Calculated properties

* Ca-doped, O-deficient anatase TiO2 (2 Ca_Ti + 2 V_O in 8 f.u.), stress-free P-1 cell, most stable atomic arrangement found, axes from the ideal anatase lattice (a ≤ b), evaluated for a single domain at 0 K with strain clamped: LDA (remark: the same calculation in r2SCAN+rVV10 missed its lab check; the anatase cell is probably only metastable; the anatase cell is partly reconstructed) lowest principal static permittivity 10.7, middle principal static permittivity 12.6, highest principal static permittivity 16.0
* anatase TiO2 with 1 Nd for Ti and 1 Ta for Ti in 8 formula units, lowest arrangement found, stress-free, space group P1, the ideal anatase cell's axes a ≤ b, single domain at 0 K and fixed strain: PBEsol (remark: the same calculation in r2SCAN+rVV10 missed its lab check; the cell is polar, so this may be a frozen ferroelectric's response) lowest principal static permittivity 24.0, middle principal static permittivity 50.6, highest principal static permittivity 53.4
* Be/W co-substituted anatase TiO2 with 1 Be and 1 W on the Ti sublattice per 8 f.u., space group P1, lowest-energy configuration sampled, fully relaxed at zero pressure, a ≤ b in the parent anatase frame, single domain, strain held fixed, 0 K: PBEsol (remark: the same calculation in r2SCAN+rVV10 missed its lab check; the cell is polar, so this may be a frozen ferroelectric's response) lowest principal static permittivity 23.8, middle principal static permittivity 45.9, highest principal static permittivity 47.7
* perovskite SrTiO3 with 4 La for Sr and 4 Al for Ti in 8 formula units, one quasi-random cell, stress-free, space group Cc, pseudocubic axes a ≤ b ≤ c, single domain at 0 K and fixed strain: PBEsol (remark: the same calculation in r2SCAN+rVV10 missed its lab check; omits the quantum motion that keeps real SrTiO3 non-polar) lowest principal static permittivity 42.1, middle principal static permittivity 44.3, highest principal static permittivity 56.2
* rutile TiO2 with 2 La for Ti and 2 Cl for O in 8 formula units, lowest arrangement found, stress-free, space group P1, the ideal rutile cell's axes a ≤ b, single domain at 0 K and fixed strain: PBEsol (remark: the same calculation in r2SCAN+rVV10 missed its lab check; the rutile cell is probably only metastable; the rutile cell is partly reconstructed; undoped rutile TiO2 comes out much too soft) lowest principal static permittivity 11.8, middle principal static permittivity 23.9, highest principal static permittivity 47.4
* (Sc, Ta) co-doped SrHfO3 perovskite (1 Sc and 1 Ta on Hf sites per 8 f.u.), lowest arrangement found, stress-free, space group P-1, pseudocubic axes a ≤ b ≤ c, single domain at 0 K and fixed strain: PBEsol (remark: the same calculation in r2SCAN+rVV10 missed its lab check) lowest principal static permittivity 30.7, middle principal static permittivity 32.2, highest principal static permittivity 35.3
* rutile TiO2 with 1 Mg for Ti and 2 Ta for Ti in 8 formula units, lowest arrangement found, stress-free, space group Imm2, the ideal rutile cell's axes a ≤ b, single domain at 0 K and fixed strain: LDA (remark: the same calculation in r2SCAN+rVV10 missed its lab check; functionals disagree on how polar it is; the cell is polar, so this may be a frozen ferroelectric's response; undoped rutile TiO2 comes out much too soft) lowest principal static permittivity 107, middle principal static permittivity 141, highest principal static permittivity 469
* rock-salt MgO with 4 Be for Mg in 16 formula units, one quasi-random cell, stress-free, space group P1, pseudocubic axes a ≤ b ≤ c, single domain at 0 K and fixed strain: LDA (remark: the same calculation in r2SCAN+rVV10 missed its lab check; r2SCAN+rVV10 misses the rise in permittivity seen in real (Be,Mg)O films) lowest principal static permittivity 8.73, middle principal static permittivity 9.04, highest principal static permittivity 11.6
* a (001) superlattice of rutile TiO2 and HfO2, 3 and 1 cation planes in turn, stress-free, space group Imma, the ideal rutile cell's axes a ≤ b, single domain at 0 K and fixed strain: LDA (remark: the same calculation in r2SCAN+rVV10 missed its lab check; undoped rutile TiO2 comes out much too soft) lowest principal static permittivity 40.0, middle principal static permittivity 89.3, highest principal static permittivity 195
* rutile TiO2 with 2 Al for Ti and 1 O vacancy in 8 formula units, lowest arrangement found, (001) film at -1% biaxial strain, space group Cm, the ideal rutile cell's axes a ≤ b, single domain at 0 K and fixed strain: r2SCAN+rVV10 with PBEsol's Born charges and ε∞ (remark: this method missed its lab check; undoped rutile TiO2 comes out much too soft) lowest principal static permittivity 27.3, middle principal static permittivity 33.9, highest principal static permittivity 65.2
* (La, Al) co-substituted perovskite SrTiO3 (1 La on Sr sites and 1 Al on Ti sites per 4 formula units), lowest-energy configuration sampled, (001) thin film at +1% biaxial epitaxial strain, space group P1, a ≤ b in pseudocubic notation, monodomain at 0 K and constant strain: LDA (remark: the same calculation in r2SCAN+rVV10 missed its lab check; for one orientation of the dopants; the cell is polar, so this may be a frozen ferroelectric's response; omits the quantum motion that keeps real SrTiO3 non-polar) lowest principal static permittivity 51.8, middle principal static permittivity 132, highest principal static permittivity 201
* (K, Ta) co-doped Ruddlesden-Popper Sr2TiO4 (2 K on Sr sites and 2 Ta on Ti sites per 4 formula units), lowest arrangement found, stress-free, space group P4mm, the ideal Ruddlesden-Popper cell's axes a ≤ b, single domain at 0 K and fixed strain: r2SCAN+rVV10 with PBEsol's Born charges and ε∞ (remark: this method missed its lab check; functionals disagree on whether it's polar; the cell is polar, so this may be a frozen ferroelectric's response) lowest principal static permittivity 13.7, middle principal static permittivity 144, highest principal static permittivity 144